First-principles data

ordered Hf₀.₅Zr₀.₅GeO₄ (Pmm2, #25)
functional: PBE+D3(BJ)
formation energy per atom: -2.41 eV/atom

In2GaAlS6 (P-6m2)
functional: GGA-PBE
formation energy per atom: -0.59 eV/atom

SnGe₆C (P3m1, #156)
functional: LDA
remark: doubtful: it includes the strain energy of another functional's geometry
formation energy per atom: 0.28 eV/atom

InB₃N₂As₂ (R3m, #160)
functional: GGA-PBEsol
formation energy per atom: 0.15 eV/atom

gallium nitride, sheet
functional: GGA-PBE
formation energy per atom: -0.11 eV/atom

CoNiSi (P63/mmc)
functional: PET-OMat-S (machine-learned potential)
formation energy per atom: -0.44 eV/atom

ordered ScIn₀.₅Ga₀.₅O₃ (P3̄m1, #164)
functional: GGA-PBE
formation energy per atom: -2.47 eV/atom

CuAlAsCl (R3m)
functional: GGA-PBEsol
formation energy per atom: -0.41 eV/atom

ReSeTe (P6₃mc, #186)
functional: PBE+D3(BJ)
formation energy per atom: 0.07 eV/atom

ordered Ca₀.₅Sr₀.₅TiO₃ (P4/mmm, #123)
functional: SCAN
remark: doubtful: it includes the strain energy of another functional's geometry
formation energy per atom: -3.49 eV/atom

TaNb (R-3m)
functional: GGA-PBEsol
remark: doubtful: it includes the strain energy of another functional's geometry
formation energy per atom: 0.31 eV/atom

Pb2ZrTiO6 (P4/mmm)
functional: GGA-PBEsol
remark: doubtful: it includes the strain energy of another functional's geometry
formation energy per atom: -2.45 eV/atom

ordered In₀.₅Ga₀.₅Te₀.₅Se₀.₅ (Ima2, #46)
functional: GGA-PBEsol
formation energy per atom: -0.36 eV/atom

NiMn (R3̄m, #166)
functional: vdW-DF2
remark: doubtful: it relaxed to a cell whose proportions differ from the given one's by over 8%
formation energy per atom: 0.01 eV/atom

Na2RuO3 (C2/m)
functional: GGA-PBE
formation energy per atom: -1.40 eV/atom

CoCu3Al8 (C2)
functional: SevenNet-0 (machine-learned potential)
formation energy per atom: -0.27 eV/atom

CoNi₂GeSi₂ (Pm, #6)
functional: AM05
remark: doubtful: it includes the strain energy of another functional's geometry
formation energy per atom: -0.47 eV/atom

ordered W₀.₅Mo₀.₅Se₁.₇₅Te₀.₂₅ (P3m1, #156)
functional: r²SCAN+rVV10
remark: doubtful: it includes the strain energy of another functional's geometry
formation energy per atom: -0.59 eV/atom

RbMnTa2O7 (Pmc21)
functional: PBE+U
formation energy per atom: -2.82 eV/atom

ordered Ba₀.₅Sr₀.₅TiO₃ (P4mm, #99)
functional: r²SCAN+rVV10
formation energy per atom: -3.55 eV/atom

HfVN₂ (P4/mmm, #123)
functional: PW91
remark: doubtful: it includes the strain energy of another functional's geometry
formation energy per atom: -1.54 eV/atom

ordered VW₀.₅Mo₀.₅Te₄ (P6̄m2, #187)
functional: r²SCAN+rVV10
remark: doubtful: it includes the strain energy of another functional's geometry
formation energy per atom: -0.29 eV/atom

Bi₃Mn₂FeO₉ (C2/m, #12)
functional: PBE+U
formation energy per atom: -1.73 eV/atom

Cd₆S₄TeSe (R3, #146)
functional: PBE+D3
formation energy per atom: -0.64 eV/atom